We ran r2SCAN, from the Fermi surface on Zr4NiSi [P4/mcc] and found that its average plasma frequency ωp is 2.66 eV. When YPdIn2 [Cmcm] is calculated with r2SCAN, from the Fermi surface, the average plasma frequency ωp is 3.67 eV. When cubic Co3Hf [No. 221] is calculated with r2SCAN, from the Fermi surface, the average plasma frequency ωp is 4.57 eV. When rhombohedral Ta2BS2 [No. 166] is calculated with r2SCAN+rVV10, from the Fermi surface, the average plasma frequency ωp is 4.35 eV.